LAK on r2SCAN geometries gives an O atom (neighbours Ga at 1.86 Å (which has 4 O), In at 2.04 Å (3 O), Zn at 2.06 Å (4 O); 2.55 Å from the defect) at an O vacancy holding one H (charge 0; as H on metal; the missing O was bonded to 2 In, 1 Ga and 1 Zn; nearest metals Ga at 1.8 Å, Zn at 1.8 Å, In at 2.3 Å, In at 3.5 Å and In at 3.6 Å) in a-InGaZnO₄ cooled at a rate of 270 × 10¹² K/s (remark: a learned potential made the glass; this form is never the stable one in HSE06) a s contribution to the local spin moment in the PAW sphere of 0.005 electrons and a spin-up minus spin-down p occupancy of the atom's PAW sphere of 0.089 electrons.